At the PBEsol level, La₄Pd₄CuAg (Pmmm, orthorhombic) ((1+1) SL) shows a formation enthalpy of -0.58 eV per atom.
At the vdW-DF3-opt1 level, Zr₂TeSeS₂ (P2/m, monoclinic) ((2+2) SL) shows a formation enthalpy of -1.42 eV per atom.
At the SevenNet-l3i5 (machine-learned potential) level, La2Lu2Ge2O (I4/mmm) shows a formation enthalpy of -1.50 eV per atom.
At the HSE06 level, Co8FeAg (P2/m) (1 + 1 superlattice) (remark: doubtful: it includes the strain energy of another functional's geometry) shows a formation enthalpy of 0.03 eV per atom.
According to PET-OMat-S (machine-learned potential), Ta₄CoNi (Cmme, orthorhombic) ((1+1) SL) has a formation enthalpy of -0.24 eV per atom.
According to HSE06, Zr₂TaAu (P4/mmm, tetragonal) (remark: doubtful: it includes the strain energy of another functional's geometry) has a formation enthalpy of -0.23 eV per atom.
According to LAK, PbZr3 (I4/mmm) (remark: doubtful: it includes the strain energy of another functional's geometry) has a formation enthalpy of -0.07 eV per atom.
According to r2SCAN+D4, LiCuAl₂Se₄ (I4̄, tetragonal) (remark: doubtful: it includes the strain energy of another functional's geometry) has a formation enthalpy of -1.00 eV per atom.
At the PET-OMat-S (machine-learned potential) level, cubic Laves phase HfCr₂ shows a formation enthalpy of -0.11 eV per atom.
According to MACE-MPA-0 (machine-learned potential), SrPd2Ga (Pmmn) has a formation enthalpy of -0.71 eV per atom.
According to PET-MAD-S 1.6+D3(BJ) (machine-learned potential), SrY2Se2S2 (P2/m) (3 + 3 superlattice) has a formation enthalpy of -2.39 eV per atom.
At the MS0 level, AgAuIn₂ (Pmc2₁, orthorhombic) ((1+1) SL) (remark: doubtful: it includes the strain energy of another functional's geometry) shows a formation enthalpy of -0.17 eV per atom.
According to LDA, Zr2NbVC2N2 (Pmm2) (1 + 1 superlattice) (remark: doubtful: it includes the strain energy of another functional's geometry) has a formation enthalpy of -1.17 eV per atom.
At the optPBE-vdW level, CoMoAs₂ (P6₃/mmc, hexagonal) shows a formation enthalpy of -0.23 eV per atom.
At the PBEsol level, KRbTiCl₅ (Pmm2, orthorhombic) ((2+2) SL) shows a formation enthalpy of -1.87 eV per atom.
At the SevenNet-0 (machine-learned potential) level, Ti2CoRhCu2 (Amm2) (1 + 1 superlattice) (remark: doubtful: it relaxed to a cell whose proportions differ from the given one's by over 8%) shows a formation enthalpy of -0.41 eV per atom.
At the r2SCAN level, TiNiGeSi (Pm, monoclinic) (remark: doubtful: it includes the strain energy of another functional's geometry) shows a formation enthalpy of -0.36 eV per atom.
At the SevenNet-0 (machine-learned potential) level, Cr3Mo3Ge2 (R-3) (2 + 2 superlattice) shows a formation enthalpy of -0.21 eV per atom.
At the PBEsol level, AlGaS2Te (Pmm2) (2 + 2 superlattice) shows a formation enthalpy of -0.71 eV per atom.
According to LDA, 6R-TaS₂ has a formation enthalpy of -1.23 eV per atom. Experiment gives TaS2 (hexagonal) a formation enthalpy of -354 kJ/mol, or -1.223 eV/atom (298 K).
At the PET-OMAD-S (machine-learned potential) level, KNaCu₂Se₂ (P3̄m1, trigonal) shows a formation enthalpy of -0.63 eV per atom.
At the HSE06 level, CaCu₂Sn₂ (C2/m, monoclinic) shows a formation enthalpy of -0.34 eV per atom.
According to HSE06, Ti4Ni3Pt3 (C2/m) (2 + 2 superlattice) has a formation enthalpy of -0.74 eV per atom.
At the PBEsol level, CdTi₂Si (R3̄m, rhombohedral) shows a formation enthalpy of -0.12 eV per atom.